Computed values

formula  symmetry  functional  result
Ca6MgCu22  I4mm  r2SCAN  density 5.95 g/cm³; energy above competing phases 62 meV/atom; cohesive energy 3.50 eV/atom; states at Fermi level 0.36 per eV per atom
RuZn3  P63/mmc, No. 194  r2SCAN  density 9.21 g/cm³; energy above competing phases 39 meV/atom; cohesive energy 2.81 eV/atom; states at Fermi level 0.39 per eV per atom
BaH2S4  P21, No. 4  rev-vdW-DF2  density 3.08 g/cm³; energy above competing phases 19 meV/atom
CaPbCdF6  P-3m1  r²SCAN+rVV10  density 6.08 g/cm³; energy above competing phases 26 meV/atom; cohesive energy 4.44 eV/atom
GaAlSi2Se2  R-3m, No. 166  r²SCAN+rVV10  density 3.69 g/cm³; energy above competing phases 19 meV/atom; cohesive energy 4.14 eV/atom
AcPaHf2N4  R-3m, No. 166  r2SCAN  density 12.78 g/cm³; energy above competing phases 76 meV/atom; cohesive energy 6.91 eV/atom; states at Fermi level 0.46 per eV per atom
Cs4BaSrTh2O8  C2/m, No. 12  r2SCAN  density 6.46 g/cm³; energy above competing phases 4 meV/atom; cohesive energy 5.32 eV/atom
Ba6WH6O6  R-3, No. 148  r²SCAN+rVV10  density 5.19 g/cm³; energy above competing phases 117 meV/atom; cohesive energy 4.55 eV/atom
Ti8Ge15OsO48  P1, No. 1  HSE06  density 4.33 g/cm³
Zn2Sc2O5  R3m, No. 160  r2SCAN  density 4.55 g/cm³; energy above competing phases 106 meV/atom; cohesive energy 5.57 eV/atom
Ni12Cu2Al13Ge2  P-3m1  r2SCAN  density 6.23 g/cm³; energy above competing phases 35 meV/atom; cohesive energy 4.62 eV/atom; states at Fermi level 0.28 per eV per atom
Y3SnSe2  P-3m1, No. 164  r2SCAN  density 5.73 g/cm³; cohesive energy 5.07 eV/atom; states at Fermi level 0.341 per eV per atom
Zr3In2C2Bi2  R-3m  r2SCAN  density 7.99 g/cm³; energy above competing phases 59 meV/atom; cohesive energy 5.21 eV/atom; states at Fermi level 0.37 per eV per atom
Li2Ti2Ge2O9  P-3c1, No. 165  r2SCAN  density 4.48 g/cm³; energy above competing phases 75 meV/atom; cohesive energy 5.53 eV/atom
Rb31BaLaTi7O32  P1  r²SCANh  density 4.01 g/cm³; energy above competing phases 13 meV/atom
Ca2HfO4  Pbam, No. 55  r2SCAN  density 5.84 g/cm³; energy above competing phases 3 meV/atom; cohesive energy 6.65 eV/atom